| Compound | System | Functional | Remark | Binding energy (positive if bound) relative to 2 separate atoms of interstitial H 5.3 Å into the amorphous SiO2 (Fermi level at the VBM of Si) [eV] | Binding energy (positive if bound) relative to 2 separate atoms of interstitial H 5.3 Å into the amorphous SiO2 (Fermi level at mid-gap of Si) [eV] | Binding energy (positive if bound) relative to 2 separate atoms of interstitial H 5.3 Å into the amorphous SiO2 (Fermi level at the CBM of Si) [eV] |
|---|---|---|---|---|---|---|
| O vacancy with added 2 H near the interface of SiO2 on Si(001) (model 2) | in the amorphous SiO2, 5.2 Å away from interface 1 | DFT-r2SCAN | one site in one model; not checked against measurements | 3.78 | 4.54 | 4.53 |